Calculated properties

Calculations on Pb incorporated on the Al sublattice (PbAl) (11-fold site) in MgPtAl<sub>5</sub> [No. 123] (substitution level 1/20) with AM05 yield a density of states N(E) averaged over approximately E<sub>F</sub> ± 0.4 eV of 0.344 states/eV per atom. With optB88-vdW, we obtain for ordered TiPdNiIn<sub>0.5</sub>Al<sub>0.5</sub> [No. 115] a density of states N(E) averaged over approximately E<sub>F</sub> ± 0.4 eV of 0.788 states/eV per atom. Calculations on Ta incorporated on the Zr sublattice (TaZr) (3-fold site) in Zr<sub>3</sub>AlC<sub>2</sub> MAX phase [No. 194] (substitution level 1/24) with r²SCAN+SOC yield a density of states N(E) averaged over approximately E<sub>F</sub> ± 0.4 eV of 0.262 states/eV per atom. Calculations on a neutral In vacancy (next to 2 In, 6 Ni and 1 Sn) in Ni2InSn [Pmm2] (24-atom cell, from the pure elements) with optB86b-vdW (remark: doubtful: it includes the strain energy of another functional's geometry) yield a defect formation enthalpy ΔH<sub>f</sub> of 1.65 eV. Calculations on TaPt<sub>2</sub>Ni (100) [No. 59] (film 6.6 angstroms in thickness) with BLYP yield a density of states N(E) averaged over approximately E<sub>F</sub> ± 0.2 eV of 0.427 states/eV per atom. In the lab, undoped C (diamond, Fd-3m) shows a band gap of 5.4 eV (0 K). With PBEsol, we obtain for a neutral interstitial O atom (O<sub>i</sub>) in C [No. 227] (54-site supercell) a theoretical maximum gap around the Fermi energy of 3.880 eV and a theoretical HOMO-LUMO energy gap ΔE<sub>HL</sub> of 3.880 eV. With PBEsol, we obtain for a neutral Zr-on-Hf antisite (ZrHf) in Hf<sub>2</sub>Zr<sub>3</sub>Sb<sub>3</sub> [No. 193] (32-site supercell) a density of states N(E) averaged over approximately E<sub>F</sub> ± 0.4 eV of 0.849 states/eV per atom. With PBEsol, we obtain for In incorporated on the Ti sublattice (InTi) in TiSnS<sub>4</sub> [No. 82] (substitution level 1/5) a substitutional energy of 3.04 eV.